DFT results

When a (010) slab of Mg3Pd3Ga2 (Cmcm) (9.9 Å slab) is calculated with GGA-PBEsol, the density of states within about 0.2 eV of the Fermi level is 0.346 states/eV per atom.

We ran rVV10 on a 2D form of ZnMoF6 (C2/m) (N = 2 layers) and found that its largest spin moment on one atom is 1.247 μB.

When Cu3Ni3Sn2 (Pm) is calculated with r²SCAN, the density of states within about 0.4 eV of the Fermi level is 0.484 states/eV per atom and the energy of mixing from Cu3Sn and Ni3Sn in the Pmmn structure is 1.913 meV/atom.

We ran PBEsol+DMFT on Pb substituting for Mn in LuMnO3 (Pnma) (25% Pb) and found that its largest lasting moment of a d shell in the paramagnet is 3.899 μB and its largest instantaneous moment of a d shell is 3.989 μB.

We ran GGA-PBEsol on Mg substituting for Ca in BaCaAg2Zn2 (C2/m) (1 in 4) and found that its density of states within about 0.4 eV of the Fermi level is 0.579 states/eV per atom.

When the Pb_Al defect in Cu4Al (P2_13) (substitution level 1/8) is calculated with r²SCAN, the density of states within about 0.4 eV of the Fermi level is 0.235 states/eV per atom.

We ran r²SCAN on the (100) surface of NiCu (Pnma) (10.5 Å film) (remark: doubtful) and found that its work function is 4.7 eV.

When Ba2Sn3O8 (C2/m) is calculated with MACE-MPA-0 (machine-learned potential), the shear modulus (Hill average) is 34.03 GPa, the Young's modulus (Hill average) is 90.87 GPa, the Poisson's ratio (Hill average) is 0.335, the longitudinal speed of sound in a polycrystal is 4.874 km/s, the transverse speed of sound in a polycrystal is 2.426 km/s and the elastic Debye temperature is 316.7 K.

We ran GGA-PBEsol on a thin (11-20)-oriented layer of CoCu2Al (thickness ≈ 8 Å) and found that its lattice constant a is 4.510 Å, its lattice constant b is 8.174 Å, its mean distance to the nearest neighbour is 2.396 Å and its height between the outermost atoms is 6.952 Å.

We ran HSE on Al substituting for Pd (11-fold site) in Pd2Si (P-62m) (2.78% Al) and found that its density of states within about 0.4 eV of the Fermi level is 0.115 states/eV per atom.

When the neutral V_Se defect (site 1 of 2) in K2Cu3Se4O12 (P-1) (cell size N_atoms = 42) is calculated with B3PW91 (remark: doubtful), the theoretical widest gap near the Fermi level is 2.119 eV, the theoretical gap between filled and empty levels is 2.119 eV, the net spin moment of the cell is 4 μB and the largest spin moment on one atom is 0.738 μB.

When a (100) slab of Sr2CdAs2 (Cmc2_1) (4.4 Å slab) is calculated with LDA (remark: doubtful: it includes the strain energy of another functional's geometry), the surface energy is 1.0 J/m2.

We ran GGA-PBEsol on Cd2HgS2Se (Imm2) and found that its elastic Debye temperature is 185.1 K.

When Hf2Zr16Zn3N3 (P1) (near configuration) is calculated with HSEsol (remark: doubtful: it includes the strain energy of another functional's geometry), the interaction energy of the pair (negative for attraction) is -0.048 eV.

When the neutral V_S defect (next to 3 W) in TaWS2Se2 (R3m) (cell size N_atoms = 24) is calculated with BEEF-vdW, the density of states within about 0.4 eV of the Fermi level is 0.406 states/eV per atom.

We ran GGA-PBEsol on Li2ScSbS4 (P2/m) and found that its mean electronic relative permittivity is 9.190 and its long-wavelength refractive index (mean over directions) is 3.031.